Compound; Case; Functional; Remark; Result
amorphous InGaZnO4 cooled from the melt at 270 K/ps; metal with a share of the trapped electrons at an O vacancy (charge 0); HSE06 on r2SCAN geometries; "such values missed their lab check; a learned potential made the glass; some sites may ionize in a larger cell; some sites aren't minima in HSE06; some sites include a lasting rearrangement of the glass"; "size of the quadrupole coupling C_Q of ⁷¹Ga (mean over 20 sites where that is Ga) 20.1 MHz; size of the quadrupole coupling C_Q of ⁷¹Ga (lowest of 20 sites where that is Ga) 8.1 MHz; size of the quadrupole coupling C_Q of ⁷¹Ga (highest of 20 sites where that is Ga) 35.5 MHz; scatter (1σ) of the size of the quadrupole coupling C_Q of ⁷¹Ga (over 20 sites where that is Ga) 6.5 MHz; size of the quadrupole coupling C_Q of ⁷¹Ga (mean over the 16 sites where it's bonded to 3 O) 20.5 MHz; size of the quadrupole coupling C_Q of ⁷¹Ga (mean over the 4 sites where it's bonded to 4 O) 18.5 MHz"
amorphous multicomponent oxide with In, Ga and Zn cations in a mole ratio of 2:1:1; nearest metal to an H on metal at an O vacancy holding two H (charge 0); r²SCAN; "such values missed their lab check; a learned potential made the glass; some sites include a lasting rearrangement of the glass"; "size of the quadrupole coupling C_Q of ⁷¹Ga (mean over 4 sites where that is Ga) 24.0 MHz; size of the quadrupole coupling C_Q of ⁷¹Ga (lowest of 4 sites where that is Ga) 20.7 MHz; size of the quadrupole coupling C_Q of ⁷¹Ga (highest of 4 sites where that is Ga) 32.1 MHz; scatter (1σ) of the size of the quadrupole coupling C_Q of ⁷¹Ga (over 4 sites where that is Ga) 5.4 MHz"